| Crystal | Case | Theory | Remark | Result |
|---|---|---|---|---|
| methyl-functionalized amorphous SiO2 (model of SiOCH) with 2.8 Si-CH3/nm² and 1.4 OH/nm² | reaction O-H* + Ni(dmap)2 → O-Ni(dmap)* + Hdmap (Ni(dmap)2 = bis(1-dimethylamino-2-propoxo)nickel) at a full inhibitor layer of (dimethylamino)trimethylsilane (bound by SiMe3(NMe2) + H* → SiC3H9* + C2H7N; 0.7 per nm²), 1.45 nm² cell | r²SCAN+rVV10 | an unconfirmed saddle; one patch of a glass that a learned potential made; the slab may have a lower form | transition-state H-O distance of the reacting pairs, shorter of the two 1.12 Å; max of the two reacting H-O distances at the TS 1.31 Å; transition-state Ni-O distance of the reacting pairs, shorter of the two 1.99 Å; max of the two reacting Ni-O distances at the TS 2.42 Å; Ni–N distance between the reacting atoms in the transition state 2.12 Å |
| native oxide of Co metal (wurtzite CoO(0001) model, 5.7 bridging OH groups per nm²) | reaction Ru(tmm)(CO)3 → C7H5O3Ru* + H* (by C-H scission, and then H2O leaves to the gas; Ru(tmm)(CO)3 = tricarbonyl(trimethylenemethane)ruthenium) at a full inhibitor layer of 3-hexyne (bound by hexyne + H* → C6H11*; 2.8 per nm²), 1.40 nm² cell | r²SCAN+rVV10 | an unconfirmed saddle | H–O distance between the reacting atoms in the transition state 1.23 Å; C–Co distance between the reacting atoms in the transition state 2.08 Å; C–H distance between the reacting atoms in the transition state 1.40 Å; O–Co distance between the reacting atoms in the transition state 2.82 Å |